First-principles data

Q: What does r²SCAN+D3(BJ) give for 4Hb-TaS2 (space group P63/mmc)?
A: The lattice constant a is 3.342 Å, the lattice constant c is 23.80 Å, the density is 7.070 g/cm³, the mean distance to the nearest neighbour is 2.465 Å, the shortest distance from S to its first shell of neighbours is 2.460 Å and the longest distance from S to its first shell of neighbours is 2.471 Å.
Measurements on TaS2 (P63/mmc) find a = 3.332, c = 23.62 Å (4Hb). Measurements on TaS2 (phase not stated) find a density of 6.86 g/cm³.

Q: What does PBEsol give for Zn4HgO5 (space group I4/m)?
A: The reflectance at 589 nm is 23.87 %, the refractive index at 589 nm is 2.828, the extinction coefficient at 589 nm is 0.453, the refractive index at 193 nm is 1.988 and the extinction coefficient at 193 nm is 1.040.